formula	case	theory	remark	e²Qq/h of ¹¹⁵In [MHz]	atomic spin population (Voronoi partitioning) [electrons]
cubic indium sesquioxide	N_O-Mo_In complex, charge +1, spin 1/2, on the In site with 6 O at a mean 2.19 Å, about C1 symmetry, nucleus: In with 6 O at 2.17 to 2.25 Å, 3.44 Å from the atom with the most spin	PBEsol on HSE06 geometries	not a gapped ground state in this method	168	0.003